DFT results

We ran DFT-PBE on a (1 0 0) slab of ordered W0.5Mo0.5Si2 [C2/m] (film thickness 15.6 Å) (remark: doubtful: it includes the strain energy of another functional's geometry) and found that its surface energy is 2.48 J/m2.
We ran AM05 on the (11-20) surface of In2NAs [P3m1] (7.9 Å film) (remark: doubtful: it includes the strain energy of another functional's geometry) and found that its surface energy is 0.21 J/m2.